Calculated properties

| Formula | Symmetry | Functional | Remark | Formation energy [eV per atom] | experiment |
|---|---|---|---|---|---|
| HgZnSSe | P6₃mc, #186 | r²SCAN | - | -0.55 | - |
| BaIn₂ intermetallic | P6/mmm, #191 | LDA | - | -0.53 | - |
| Zr₄AgCu intermetallic | Cmmm, #65 | GGA-PBEsol | - | -0.11 | - |
| Nb₆PtAl intermetallic | Pm3̄, #200 | r2SCAN+SOC | - | -0.37 | - |
| yttrium indium sulfide YInS₂ | R3̄m, #166 | TM | - | -1.48 | - |
| nickel disilicide | Pnnm, #58 | r2SCAN+rVV10 | - | -0.17 | NiSi2 (Fm-3m): formation enthalpy = -86.5 kJ/mol (298 K) |
| ZrAuGa intermetallic | F4̄3m, #216 | WC | - | -0.59 | - |
| ScTi₂Ga₄ intermetallic | I4/mmm, #139 | HSE | doubtful: it includes the strain energy of another functional's geometry | -0.58 | - |
| Pb₃S₂Se | C2/c, #15 | r2SCAN+rVV10 | - | -0.71 | - |
| TiNb₂ intermetallic | Cmmm, #65 | RPA@r2SCAN | - | 0.06 | - |
| LiSbTe2 | R-3m | PBEsol+D3(BJ) | doubtful: it includes the strain energy of another functional's geometry | -0.41 | - |
| scandium tin niobium oxide ScSn₂NbO₆ | Amm2, #38 | LAK | doubtful: it includes the strain energy of another functional's geometry | -2.49 | - |
| Fe₂Co₃Pt intermetallic | P4mm, #99 | GGA-PBEsol | doubtful: it relaxed to a cell whose proportions differ from the given one's by over 8% | 0.01 | - |
| Zr₄PdLi intermetallic | P4/mmm, #123 | PET-OMat-S (machine-learned potential) | - | -0.18 | - |
| scheelite-type calcium molybdenum oxide | - | vdW-DF2 | - | -2.97 | formation enthalpy = -372.3 kcal/mol (298 K) |
| TaGeSi | Fdd2 | vdW-DF-C09 | doubtful: it includes the strain energy of another functional's geometry | -0.32 | - |